Computed values

compound & symmetry & system & theory & remark & result \\
\hline
AlCu$_2$Ta & Cmmm, orthorhombic & - & vdW-DF3-opt1 & - & DOS within ~0.4 eV of E$_F$ 0.503 states/eV per atom \\
Ta$_3$V$_2$ & Fmmm, orthorhombic & - & HSE & - & DOS within ~0.4 eV of E$_F$ 1.201 states/eV per atom \\
BaGeP$_2$Se$_8$ & C2/m, monoclinic & - & TM & - & DOS within ~0.4 eV of E$_F$ 0.268 states/eV per atom \\
Nb$_3$Pt$_6$VZn$_2$ & I4mm, tetragonal & - & GGA-PBEsol & - & DOS within ~0.4 eV of E$_F$ 0.538 states/eV per atom; shear modulus (VRH average) 109.5 GPa; VRH Young's modulus 284.1 GPa; highest Γ-point phonon frequency of the simulation cell 255.8 cm⁻¹; energy relative to the composition-weighted average of V$_2$Pt$_3$Zn and Nb$_2$Pt$_3$Zn in their P4/mmm forms 7.156 meV/atom; VRH Poisson's ratio 0.297 \\
Ca5NbO6 & C2/m & - & HISS & doubtful: a missing or small moment may come from starting with too little spin, or none & DOS within ~0.4 eV of E$_F$ 0.189 states/eV per atom \\
Ca$_3$InPd$_4$ & Im$\bar{3}$m, cubic & - & mBEEF & - & DOS within ~0.4 eV of E$_F$ 0.360 states/eV per atom; energy relative to the composition-weighted average of CaPd and InPd in their Pm$\bar{3}$m forms -18.77 meV/atom \\
Fe$_6$In$_5$Pb & Immm, orthorhombic & - & r²SCAN & - & DOS within ~0.4 eV of E$_F$ 0.498 states/eV per atom; spin polarisation in the vicinity of the Fermi level -34.42 %; highest Γ-point phonon frequency of the simulation cell 273.2 cm⁻¹; maximum site-projected spin moment 2.665 μ_B; energy relative to the composition-weighted average of FeIn and FePb in their P6/mmm forms -16.88 meV/atom \\
Ba$_3$Cu$_2$O$_4$Se$_2$Sr & I4mm, tetragonal & - & DFT-LDA & - & DOS within ~0.4 eV of E$_F$ 0.400 states/eV per atom \\
In$_7$Ni$_4$Sn & P$\bar{4}$3m, cubic & - & SCAN & doubtful & DOS within ~0.4 eV of E$_F$ 0.437 states/eV per atom; energy relative to the composition-weighted average of NiSn$_2$ and NiIn$_2$ in their Fm$\bar{3}$m forms -6.514 meV/atom \\
AlInMn & Pmmm, orthorhombic & - & r²SCAN & - & DOS within ~0.4 eV of E$_F$ 0.544 states/eV per atom; maximum site-projected spin moment 3.231 μ_B \\
LaPdRhTi$_2$ & Fmm2, orthorhombic & - & optB88-vdW & - & DOS within ~0.4 eV of E$_F$ 0.921 states/eV per atom \\
TiSn2S2Se4 & C2/m & - & BEEF-vdW & - & DOS within ~0.4 eV of E$_F$ 0.232 states/eV per atom \\
Ge$_4$VW & C2/m, monoclinic & - & DFT-LDA & - & DOS within ~0.4 eV of E$_F$ 0.371 states/eV per atom \\
ordered Al$_{0.75}$In$_{0.25}$Se & Pm$\bar{3}$m, cubic & - & r2SCAN+SOC & - & DOS within ~0.4 eV of E$_F$ 0.413 states/eV per atom; energy relative to the composition-weighted average of InSe and AlSe in their Fm$\bar{3}$m forms 42.33 meV/atom \\
Ti3CuN2 & P63/mmc & on the lattice of Ti3ZnN2 & GGA-PBEsol & - & DOS within ~0.4 eV of E$_F$ 0.649 states/eV per atom \\
C$_6$MoSi$_4$W & P3m1, trigonal & - & GGA-PBEsol & - & DOS within ~0.4 eV of E$_F$ 0.318 states/eV per atom; shear modulus (VRH average) 130.4 GPa; VRH Young's modulus 328.7 GPa; elastic constant C$_{11}$ 435.7 GPa; elastic constant C$_{12}$ 135.1 GPa; elastic constant C$_{13}$ 107.5 GPa \\
Ag$_8$Ba$_2$HgZn & P$\bar{6}$m2, hexagonal & - & GGA-PBEsol & - & DOS within ~0.4 eV of E$_F$ 0.419 states/eV per atom; shear modulus (VRH average) 23.56 GPa; VRH Young's modulus 63.43 GPa; elastic constant C$_{11}$ 94.37 GPa; elastic constant C$_{12}$ 45.75 GPa; elastic constant C$_{13}$ 57.31 GPa \\
CaPtGeSi2 & Fmm2 & - & r²SCAN & - & DOS within ~0.4 eV of E$_F$ 0.271 states/eV per atom \\
Cu$_3$Ta & P4/mmm, tetragonal & - & PBEsol+SOC & - & DOS within ~0.4 eV of E$_F$ 1.294 states/eV per atom \\
Fe$_6$MoSi$_4$W & I4/mmm, tetragonal & - & MS-B86bl & - & DOS within ~0.4 eV of E$_F$ 0.469 states/eV per atom; energy relative to the composition-weighted average of WFe$_3$Si$_2$ and MoFe$_3$Si$_2$ in their P4/mmm forms -0.811 meV/atom \\
IrSn$_2$ & Fm$\bar{3}$m, cubic & - & DFT-LDA & - & DOS within ~0.4 eV of E$_F$ 0.432 states/eV per atom \\
Cd$_3$In$_4$Mg$_4$Zn & P$\bar{4}$3m, cubic & - & DFT-LDA & - & DOS within ~0.4 eV of E$_F$ 0.352 states/eV per atom \\
As$_2$CoMnSr & F222, orthorhombic & - & DFT-LDA & - & DOS within ~0.4 eV of E$_F$ 0.829 states/eV per atom; maximum site-projected spin moment 0.665 μ_B \\
AgNiSi$_6$Sr$_2$ & Amm2, orthorhombic & - & HISS & - & DOS within ~0.4 eV of E$_F$ 0.239 states/eV per atom \\
BaSr3Hg4In4 & Pm & - & BLYP & - & DOS within ~0.4 eV of E$_F$ 0.511 states/eV per atom \\
CN$_5$Zr$_6$ & P$\bar{3}$1m, trigonal & - & rSCAN & - & DOS within ~0.4 eV of E$_F$ 0.256 states/eV per atom \\
La2Sc & Cmcm & - & r²SCAN & - & DOS within ~0.4 eV of E$_F$ 1.629 states/eV per atom; ħω_p (directional average) 3.263 eV; orientation-averaged ρλ product 13.25 10⁻¹⁶ Ω m² \\
Ir$_3$LaTi$_2$ & P4/mmm, tetragonal & - & vdW-DF & - & DOS within ~0.4 eV of E$_F$ 0.633 states/eV per atom \\
MnNi$_2$Pt$_2$ & C2/m, monoclinic & - & HISS & - & DOS within ~0.4 eV of E$_F$ 0.373 states/eV per atom; spin polarisation in the vicinity of the Fermi level -23.58 %; maximum site-projected spin moment 4.320 μ_B \\
La$_2$PdRh$_3$Ti$_4$ & Amm2, orthorhombic & - & optB88-vdW & - & DOS within ~0.4 eV of E$_F$ 0.908 states/eV per atom \\
BaCaGe$_2$Zn$_2$ & Imm2, orthorhombic & - & HSE & - & DOS within ~0.4 eV of E$_F$ 0.148 states/eV per atom; energy relative to the composition-weighted average of BaZnGe and CaZnGe in their P63/mmc forms 31.43 meV/atom \\
Cd3HgTl4Cl4 & I-42m & - & HSE & - & DOS within ~0.4 eV of E$_F$ 0.092 states/eV per atom \\